Calculated properties

crystal & method & remark & conduction band offset (La0.7Si0.3O1.65 relative to Si) [eV] & valence band offset (Si relative to La0.7Si0.3O1.65) [eV] \\
\hline
amorphous La0.7Si0.3O1.65 on Si & r2SCAN with hybrid band edges, after melting in r2SCAN & this method failed its lab check & 2.046 & 2.876 \\